Q: What does r2SCAN give for Ag2As2O7 (space group Fd-3m)?
A: The As–O nearest-neighbor distance is 1.85 Å and the Ag–O nearest-neighbor distance is 2.11 Å.